At the DFT-r2SCAN level, an O atom (bonded to 1 In and 2 Ga at 1.78 to 2.11 Å) in non-crystalline InGaZnO4 formed by cooling at 270 kelvin per picosecond (defect-free quenched configuration #5) (remark: such values missed their lab check; a learned potential made the glass) shows a ¹⁷O quadrupolar coupling constant C_Q of 5.30 MHz and an asymmetry parameter of the nuclear quadrupole interaction of 0.48.